Within r²SCAN-D4/SMD//B3LYP-D4, the aqueous oxidation of the Ge-Ge bond of Ge(OH)2F-GeH3 (a cluster model of germanium) by peracetic acid (3 further explicit waters, etchant at 1 mol/L, a second alternative to the lowest path found, multistep oxidation) (remark: this method missed its lab check; ωB97M-V's barriers for Ge and SiGe are far above those from measured etch rates) is found to have a Δ‡G at 25 °C (greatest increase from the reactants or any preceding local minimum) of 50.7 kJ/mol.
Within PBEsol, Ir(111)-supported Sn6 cluster (lowest-lying isomer found, unreacted with the support) (remark: the same calculation in r2SCAN+rVV10 missed its lab check; a larger cell may hold a lower, longer shape) is found to have an energy gain per atom on clustering of isolated adatoms (positive if clustering is favourable) of 0.04 eV, a detachment energy of one atom to an isolated adatom of 0.02 eV, a reaction energy for dissociation into adsorbed fragments of 4 and 2 atoms of -0.05 eV and a reaction energy for dissociation into adsorbed fragments of 3 and 3 atoms of -0.10 eV.
Within PBEsol ΔSCF on r²SCAN+rVV10 geometries, a Sn atom (in C6H18N3Sn; bonded to 3 N) of reacted Sn(NMe2)4 (split into C6H18N3Sn (on Ge) and C2H6N (on Ge)) on bare Ge(100), with buckled dimers (p(2×2)) (coverage 0.78 per nm²) (remark: not checked against measurements; other products may be lower) is found to have a Sn 3d5/2 BE shift referenced to Sn bonded to 4 N in the free tetrakis(dimethylamino)tin molecule of -0.65 eV.
An O atom (bonded to 1 In and 3 Zn at 1.96 to 2.22 Å) in amorphous In-Zn mixed oxide with a molar In-to-Zn ratio of 1:3 (defect-free, melt-quenched sample 5) was studied in r²SCAN with semicore states (remark: such values missed their lab check; a learned potential made the glass; the sign means little, as η is near 1), where its nuclear quadrupole coupling constant C_Q of ¹⁷O equals -1.80 MHz.
Within LAK on r²SCAN geometries, a Ga atom (bonded to 4 O; 3.49 Å from the defect) at an O vacancy (charge 0; the missing O was bonded to 1 Ga and 3 Zn; nearest metals Zn at 1.5 Å, Ga at 1.6 Å, Zn at 2.0 Å, Zn at 2.7 Å and Zn at 3.5 Å) in amorphous multicomponent oxide with In, Ga and Zn cations in a mole ratio of 1:3:6 (remark: such values missed their lab check; a learned potential made the glass) is found to have a ⁷¹Ga QCC (C_Q) of 13.6 MHz.
Within HSE06 on r²SCAN geometries, an extra Sb atom in amorphous SiBCN with 8% H (mean over cells' lowest sites) (remark: not checked against measurements; the glass is a bond-switching model; the guest binds to a flaw of the glass in some cells; an electronic state is unsure; charge or spin leaves the guest in some cells) is found to have an E(+/0) - E_VBM of 1.13 eV.
Within rev-vdW-DF2, the band of the Si-O stretch of OH bonded to Si (mixed with the motion of the slab's own bonds; 3 modes per cell) at the reacting site before the step O-HfBr3* + H2O → O-HfBr2(OH)* + HBr (earlier: HfBr4 binds at O-H and loses Br as HBr) on SiO2(101) (α-cristobalite, 4.9 single silanols/nm²) (A_cell = 1.6 nm²) (remark: such values missed their lab check in r2SCAN+rVV10) is found to have a harmonic vibrational frequency (intensity-weighted average) of 945 cm-1.
the reaction Rh(cod)(Cp)* → Rh(cyclo[CCH2CH2CHCHCH2CH2CH])(Cp)* + H* on Rh(211) precovered with 11.2 H per nm² (1.78 nm² cell, cod: 1,5-cyclooctadiene) was studied in RPBE//rev-vdW-DF2 (remark: the barrier may be too high, as the path starts above the reactants' lowest state), where its saddle-point energy with respect to the gaseous reactant equals 2.38 eV and its transition-state energy relative to that on the clean surface, both referenced to the gas phase equals 1.84 eV.
Within r2SCAN, H at an interstitial site in amorphous In-Ge oxide (In:Ge = 5:1 at. ratio) (q = +1, hydroxyl site: O coordinated by Ge (2.05 Å), In (2.21 Å), In (2.24 Å), next O 1.74 Å away from H) (remark: a learned potential made the glass; this method's wavenumbers just missed their lab check) is found to have an O-H stretching mode frequency (harmonic) of 3102 cm-1, a r(O–H) of 0.996 Å and a Bader charge on H of 0.62 e.
Within rev-vdW-DF2//r²SCAN+rVV10, the Si0.5Ge0.5(100)-(2×1):H surface (one H on each dimer atom) with 19.6 O per nm² then adsorbed (A = 1.23 nm² per surface cell) (remark: a rebuilt layer, which a real surface needn't reach; one random arrangement of the alloy; r2SCAN+rVV10 missed its lab check on level shifts) is found to have a change in vacuum level on surface modification, aligned to the potential in the slab interior of 0.35 eV.
silicon- and cerium-codoped HfO2, space group Pbcn (No. 60), cation-site fractions 6.25% Si and 6.25% Ce (fully relaxed Hf28Si2Ce2O64 supercell, one special quasi-random structure) was studied in PBEsol (remark: not checked against measurements), where its shortest cell edge in the pseudocubic setting equals 4.942 Å, its intermediate edge length of the pseudocubic cell equals 5.136 Å and its longest cell edge in the pseudocubic setting equals 5.610 Å.
Within r2SCAN, a Si–Ta defect pair (SiHf–TaHf) in polar orthorhombic HfO2 (Pca21, No. 29) (most stable configuration of each charge state) (remark: the supercell may bias an open shell's anisotropy; not checked against measurements) is found to have a strain derivative of the defect formation energy, dE_f/dε, for biaxial tension in the (001) plane, q = -2, E_F at the VBM of -170 meV/% and a rate of change of formation energy with axial tensile strain, stress applied along [100] only, charge -2, electron chemical potential at the valence band maximum of -41 meV/%.
Within ωB97M-V/SMD//B3LYP-D4, the aqueous cleavage of the Sn-O bond of Sn(OH)3-OIn(OH)2(H2O) (a cluster model of an oxide of In, Ga, Zn or Sn, such as IGZO or ITO) by F⁻ (3 further explicit waters, etchant at 1 mol/L, a path on which the metal first binds the new group) (remark: this method missed its lab check; includes the metal's uptake of water; the metal may hold too few waters; forms with a further bridge, which can be much lower, were left out) is found to have a complexation free energy at 25 °C (reactant complex minus separated reactants) of -83.2 kJ/mol, a free energy of the Sn–F bond-forming transition state TS1 relative to the isolated reactants at 25 °C of -46.5 kJ/mol, an intermediate free energy referenced to the free reactants (bond not yet broken, entering group other than water bonded to the metal, 25 °C) of -107.0 kJ/mol and a free energy of the product complex with respect to the isolated reactants at 25 °C of -74.3 kJ/mol.
3-atom Nb cluster on a free-standing MoS2 monolayer with 1/16 of the top-layer S atoms removed (lowest-lying isomer found, unreacted with the support) was studied in PBEsol (remark: the same calculation in r2SCAN+rVV10 missed its lab check; rests on an intact structure that is metastable against reacting with the surface; the flat form isn't level), where its formation energy per atom with respect to bulk metal equals 2.00 eV.
Within RPBE//rev-vdW-DF2, the reaction SiH3SiH2* → SiH3* + SiH2* on Si-terminated IrSi(011) (axes b < a < c) precovered with 10.2 F per nm² (1.57 nm² cell) (remark: the surface itself rearranges; the layer rearranges into a lower form than its reference; an adsorbed state may be short-lived; the layer has a lower arrangement that the search missed; counts from the reactant's rearranged layer; the top may be too high, as its layer is in a higher form than the reactant's; the search may have missed a lower arrangement of the layer; may include a further rebuilding of the surface; the barrier may be far too high, as the top wasn't joined to the reactant; no saddle, as the path falls straight to the products) is found to have an E_a along the proposed path (from the adsorbed reactant) of 1.99 eV.
An O atom (neighbours Ga at 1.85 Å (which has 3 O), Zn at 1.90 Å (4 O), In at 2.05 Å (5 O); 3.2 Å from the defect) at an O vacancy holding one H (charge 0; as H on metal; the missing O was bonded to 2 Ga and 1 Zn; nearest metals Zn at 1.7 Å, Ga at 1.9 Å, Ga at 1.9 Å, Ga at 3.1 Å and Zn at 3.3 Å) in amorphous In-Ga-Zn oxide (In:Ga:Zn = 1:2:1) was studied in HSE06 on r²SCAN geometries (remark: not checked against measurements; a learned potential made the glass; it may ionize in a larger cell; this form is never the stable one in HSE06), where its contact hyperfine parameter for O-17 equals -92.0 MHz, its oxygen-17 principal hyperfine parameter A of smallest magnitude equals -80.0 MHz, its ¹⁷O HFC tensor principal value of intermediate magnitude equals -81.0 MHz and its principal ¹⁷O hyperfine coupling constant of largest magnitude equals -113 MHz.
Within harmonic transition-state theory on r²SCAN+rVV10//rev-vdW-DF2, dissociation of Ru(C6H6)(chd)* into Ru(cyclo[CCHCHCHCHCH])(chd)* and H* on Ru(0001) predosed with 7.5 CO per nm² (1.59 nm² cell, chd: 1,3-cyclohexadiene) (remark: the same calculation in rev-vdW-DF2 missed its lab check on clean surfaces' barriers) is found to have a log₁₀ of the forward rate constant k_f (s⁻¹) at 200 °C of 2.7, a log₁₀ of the forward rate constant k_f (s⁻¹) at 300 °C of 4.6 and a log₁₀ of the forward rate constant k_f (s⁻¹) at 400 °C of 6.0.
An N atom (bonded to 1 H at 1.04 Å, 1 N at 1.52 Å and 2 Si at 1.93 to 1.96 Å; 1.5 Å from the defect's centre; 2.2 Å into the amorphous Si3N4 from the interface at the Ga face (0001) of GaN) at an N dangling bond (backed by two Si and one Ga) (charge +1; 1.4 Å into the amorphous Si3N4 from the interface at the Ga face (0001) of GaN) in a stack of Si3N4/GaN stack with interfaces on the polar GaN faces was studied in HSE06 ΔSCF (remark: atoms' shifts narrowly missed their lab check; one small model of the interface; includes this model's interface dipole), where its N 1s binding energy shift referenced to the average in the interior of defect-free GaN equals 3.80 eV.
the gas-phase dissociative electron attachment e⁻ + Si(NH2)(OMe)3 → Si(OMe)3⁻ + NH2 was studied in CCSD(T)//ωB97X-D3(BJ) (remark: not checked against measurements), where its thermodynamic threshold energy at 0 K equals 3.53 eV.
the aqueous cleavage of the Si-Ge bond of SiH2-Ge on an edge of a ten-atom cage cut from silicon and capped with H, as on a (100) face, with Si elsewhere (a cluster model of SiGe) by HF2⁻ (associative attack at 1 molar etchant, with 3 more water molecules included explicitly) was studied in ωB97M-V/C-PCM//B3LYP-D4 (remark: this method missed its lab check), where its complexation free energy at 25 °C (reactant complex minus separated reactants) equals 38.1 kJ/mol, its free energy of the Si–F bond-forming transition state TS1 relative to the isolated reactants at 25 °C equals 59.3 kJ/mol, its free-energy difference at 25 °C (first intermediate, an adduct, minus separated reactants) equals 45.9 kJ/mol, its G(INT2) − G(separated reactants) at 25 °C (bond broken, new group on the center) equals 59.9 kJ/mol, its Gibbs free energy change at 25 °C from the isolated reactants to the third transition state (transfer of hydrogen) equals 68.5 kJ/mol and its free energy of the product complex with respect to the isolated reactants at 25 °C equals -31.4 kJ/mol.
An Al–Al defect pair (AlSi–AlSi) in β-Si3N4 (charge -1, spin 1/2, about Cs symmetry, nucleus: Si with 4 N at 1.72 to 1.73 Å, 1.73 Å from the atom with the most spin) was studied in DD-PBE0 on HSE06 geometries, where its Voronoi spin population of the atom equals 0.006 electrons.
The recoil ejection of CuH from the surface of initially clean Cu(111) with 9.1 H atoms added per nm² (CuH incl. shared ligands, outward surface-normal recoil of 5.359 eV (one trajectory), 9 Cu-Cu, 1 Cu-H, 2 H-Cu surface bonds, Cu 0.93 Å below the top atom, 0.66 nm² cell, 0 K) was studied in r²SCAN molecular dynamics, where its emission angle with respect to the normal at the moment the copper escapes the surface equals 20 °, its lateral translational energy of Cu upon detachment from the surface equals 0.02 eV, its slab kinetic energy as the Cu atom clears the surface equals 0.21 eV and its maximum atomic displacement in the slab as the Cu atom clears the surface equals 0.56 Å.
the ligand-exchange pathway from Co(CH2CHCH2)(CO)3 + TiCl4 to CoCl(CO)3 + Ti(CH2CHCH2)Cl3 in the gas phase was studied in ωB97M-V//ωB97X-D3(BJ) (remark: not checked against measurements), where its 298 K enthalpy of the transition structure for elementary step 2 of 2 on the singlet PES relative to infinitely separated reactants equals 72.4 kJ/mol.
Within r²SCAN+rVV10, a shorted capacitor of wurtzite Ga0.67Sc0.33N (0001) between Rh(111) electrodes (8 cation planes thick, ordered alloy with zigzag chains of the rarer cation, fcc Rh strained to fit the film, abrupt single-domain model, planes counted from the interface that the polarization points away from) (remark: not checked against measurements) is found to have a mean net Bader charge on the cations of cation layer 1 of 1.67 e, a mean net Bader charge on the cations of cation layer 2 of 1.70 e, a mean net Bader charge on the cations of cation layer 3 of 1.70 e, a mean net Bader charge on the cations of cation layer 4 of 1.70 e, a mean net Bader charge on the cations of cation layer 5 of 1.70 e and a mean net Bader charge on the cations of cation layer 6 of 1.70 e.
Within RPBE ΔSCF on r²SCAN+rVV10 geometries, a C atom (in C5MoO5; bonded to O and Mo, and to 3 Co of the surface) of the adsorbed product of the step Mo(CO)6 → Mo(CO)5* + CO* on pristine cobalt (0001) substrate (adsorbed at an areal density of 1.19/nm²) (remark: not checked against measurements; the product may have lower forms) is found to have a C 1s core-level shift (work function of the adsorbate-free surface added) with respect to C bound to O and Mo in gaseous molybdenum hexacarbonyl of -3.06 eV.
Within r²SCAN+rVV10, wurtzite Al0.75Sc0.25N with Si on 4.17% of the cation sites and C on 4.17% of the anion sites (stress-free, one quasi-random Al34Sc12Si2C2N46 cell, uniform polarization reversal through the layered hexagonal structure) (remark: this method missed its lab check; real films switch at far lower fields) is found to have an intrinsic coercive field from the maximum slope of the switching path, forward of 17.1 MV/cm and an ideal coercive field from the steepest point of the switching energy profile, backward of 16.0 MV/cm.
A Mg–vacancy defect pair (MgGa–VGa) in GaN (total spin moment of 3 μB in the -1 charge state and 2 μB in the -2 charge state) was studied in DD-r²SCAN (remark: the spin is unsure; the pair isn't bound at some charges), where its configuration-coordinate difference ΔQ between the q = -1 and q = -2 equilibrium geometries equals 1.73 amu^½ Å and its largest single-atom relaxation between charge states -1 and -2 equals 0.12 Å.
Within RPBE on r²SCAN+rVV10 geometries, a hexagonal wurtzite Al0.67Sc0.33N(0001) slab between the Ti-terminated (111) surfaces of two TiN electrodes shorted together (8 cation planes thick, ordered alloy with zigzag chains of the rarer cation, rock-salt TiN strained to fit the film, single domain, with 1/3 O added for each outermost cation at its top interface, polarized toward the top interface) (remark: not checked against measurements; the electrode is strained by up to 5.6%; includes any change in the interface's reconstruction) is found to have an uncorrected oxygen incorporation energy at the stoichiometric interface with respect to O2 at 0 K of -4.37 eV per O added.
The reaction C2H5* + H* → C2H6(g) (recombinative desorption) at two bonded surface atoms (Ga-C2H5 and As-H) on otherwise clean 2×2-reconstructed GaAs(111)A (lateral cell area of 1.66 nm²) was studied in r²SCAN+rVV10, where its transition-state Bader charge of the reacting Ga atom equals 0.82 e, its transition-state Bader charge of the reacting As atom equals -0.49 e, its transition-state Bader charge of the reacting H atom equals -0.03 e and its transition-state Bader charge of the reacting C atom equals -0.32 e.
Within r²SCAN with HSE06 band edges, interstitial Ta in Al8SbAs7 (F-43m) (an ordered alloy, in the growth that favours it most, with chemical potentials relative to the elements of -0.38 eV for Ta) (remark: a lower state may be missing; an unsure finite-size correction; not checked against measurements) is found to have a formation energy at the VBM for charge state +4 of 2.76 eV and a formation energy at the VBM for charge state +3 of 2.15 eV.
Within r²SCAN+rVV10//rev-vdW-DF2, the reaction Ta(CH3)3Cl2(g) → 3/5 TaC(s) + 3/20 C(s) + 2/5 TaCl5(g) + 9/4 CH4(g) (remark: this method missed its lab check, putting depositions too far uphill) is found to have an E_elec(products) − E_elec(reactants) of -2.43 eV, a ΔG at 200 °C with each gas at 1 bar of -3.16 eV, a ΔG at 300 °C with each gas at 1 bar of -3.31 eV and a ΔG at 400 °C with each gas at 1 bar of -3.45 eV.
(0001)-oriented wurtzite Al0.67Sc0.33N between shorted (110)-oriented molybdenum electrodes (8 cation planes thick, ordered alloy with zigzag chains of the rarer cation, bcc Mo strained to fit the film, abrupt single-domain model, with Sc in place of all the outermost cations at its top interface, polarized away from the top interface, planes counted from the interface that the polarization points away from) was studied in r²SCAN+rVV10 (remark: not checked against measurements), where its out-of-plane polar cation–anion displacement in cation layer 1 equals 0.87 Å, its out-of-plane polar cation–anion displacement in cation layer 2 equals 0.65 Å, its out-of-plane polar cation–anion displacement in cation layer 3 equals 0.56 Å, its out-of-plane polar cation–anion displacement in cation layer 4 equals 0.56 Å, its out-of-plane polar cation–anion displacement in cation layer 5 equals 0.56 Å and its out-of-plane polar cation–anion displacement in cation layer 6 equals 0.56 Å.